Calculated properties

clean Ru(0001) compared with amorphous SiO2 with an OH density of 4.1 nm⁻², initial uptake of tetrakis(dimethylamido)titanium with no inhibitor, precursor partial pressure 10 Pa; transition-state theory on optB88-vdW//r2SCAN+rVV10 (no better than guessing on published processes) (remark: r2SCAN+rVV10 missed its lab check on sticking probabilities; first steps on ideal surfaces, not a film's selectivity; one patch of a glass that a learned potential made; the slab has a lower form; this approach missed its lab check on selectivity; uptake on Ru(0001) may be too high; uptake on SiO2 may be too high); log10 of the uptake rate on Ru(0001) over that on SiO2 (150 °C) 0.0; log10 of the uptake rate on Ru(0001) over that on SiO2 (250 °C) 0.0; log10 of the uptake rate on Ru(0001) over that on SiO2 (350 °C) 0.0